## cubic WTeO6 in Pn-3
r2SCAN+U+rVV10 results
K0: 105 GPa

## CsRbSiTe3 in C2/m
r2SCAN+rVV10 results
K0: 13 GPa

## monoclinic Y2CoCuSn2 in P21/m
DFT (r2SCAN) results
K0: 81 GPa

## orthorhombic CaYThSb3 in Imm2
DFT (r2SCAN) results
K0: 58 GPa

## tetragonal ZrIr2SnSb2 in P-4m2
r2SCAN+rVV10 results
K0: 150 GPa

## Tl2Mg11Cd4Te16 in Cm
DFT (r2SCAN) results
K0: 35 GPa

## orthorhombic BaCaSn in Pnma
DFT (r2SCAN) results
K0: 30 GPa

## TaTe2 in I4/mmm
DFT (r2SCAN) results
K0: 38 GPa